## ReFeNi2 intermetallic (P-1)
r²SCAN results
remark: the magnetic order is undecided
largest atomic moment: 3.02 μB
magnetisation: 0.88 T
size of the spin polarisation at Fermi level: 27 %
lead of parallel spins over the best other order: 0.0 meV per magnetic atom

## cobalt platinum telluride CoPt2Te4 (Fd-3m)
r2SCAN+rVV10 results
largest atomic moment: 1.20 μB
magnetisation: 0.00 T
size of the spin polarisation at Fermi level: 0.00 %
lead of parallel spins over the best other order: -29 meV per magnetic atom

## niobium iron boride NbFeB2 (Pnma)
r²SCAN results
largest atomic moment: 2.27 μB
magnetisation: 0.00 T
size of the spin polarisation at Fermi level: 0.00 %
lead of parallel spins over the best other order: -4 meV per magnetic atom

## copper nickel chromium oxide CuNi2CrO6 (P-1)
r2SCAN+U results
largest atomic moment: 1.59 μB
magnetisation: 0.00 T
lead of parallel spins over the best other order: -53 meV per magnetic atom

## F2RuS (P2_1/c)
r2SCAN+rVV10 results
remark: the magnetic order is undecided
largest atomic moment: 1.09 μB
magnetisation: 0.10 T
size of the spin polarisation at Fermi level: 26 %
lead of parallel spins over the best other order: -18 meV per magnetic atom

## 1T-NbTe2 (P-3m1)
r2SCAN+rVV10 results
remark: the magnetic order is undecided
largest atomic moment: 0.21 μB
magnetisation: 0.00 T
size of the spin polarisation at Fermi level: 0.00 %
lead of parallel spins over the best other order: -2 meV per magnetic atom

## MgW2MoN6 (Cmcm)
r²SCAN results
remark: the magnetic order is undecided
largest atomic moment: 0.14 μB
magnetisation: 0.13 T
size of the spin polarisation at Fermi level: 21 %
lead of parallel spins over the best other order: 0.0 meV per magnetic atom

## Mn2CoIr (P4/mmm)
r²SCAN results
remark: the magnetic order is undecided
largest atomic moment: 3.65 μB
magnetisation: 0.36 T
size of the spin polarisation at Fermi level: 44 %
lead of parallel spins over the best other order: -42 meV per magnetic atom

## silver cobalt fluoride Ag5Co3F14 (R-3m)
r²SCAN results
remark: the magnetic order is undecided
largest atomic moment: 2.96 μB
magnetisation: 0.16 T
size of the spin polarisation at Fermi level: 67 %
lead of parallel spins over the best other order: -38.4 meV per magnetic atom

## CrO4SeSn (P1)
r2SCAN+U+rVV10 results
largest atomic moment: 2.40 μB
magnetisation: 0.00 T
lead of parallel spins over the best other order: -56 meV per magnetic atom

## Sc2V3Sb4 (P63/mmc)
r2SCAN+rVV10 results
remark: the magnetic order is undecided
largest atomic moment: 1.07 μB
magnetisation: 0.03 T
size of the spin polarisation at Fermi level: 9 %

## Lu4FeCo3C4 (Pmmm)
GGA-PBEsol results
largest atomic moment: 1.30 μB
magnetisation: 0.00 T
size of the spin polarisation at Fermi level: 0.00 %
lead of parallel spins over the best other order: -4 meV per magnetic atom

## lithium nickelate (I4_1/amd)
r2SCAN+U results
largest atomic moment: 0.98 μB
magnetisation: 0.00 T
lead of parallel spins over the best other order: -7 meV per magnetic atom

## titanium tantalum oxide TiTaO3 (Pmmn)
r2SCAN+U results
remark: the magnetic order is undecided
largest atomic moment: 0.73 μB
magnetisation: 0.10 T
lead of parallel spins over the best other order: 0.0 meV per magnetic atom

## As4Ba2SbV5 (I4/m)
r²SCAN results
remark: the magnetic order is undecided
largest atomic moment: 1.83 μB
magnetisation: 0.04 T
size of the spin polarisation at Fermi level: 25 %

## chromium tetraphosphide (P2_1/c)
r2SCAN+rVV10 results
largest atomic moment: 2.31 μB
magnetisation: 0.34 T
size of the spin polarisation at Fermi level: 24 %
lead of parallel spins over the best other order: 7.8 meV per magnetic atom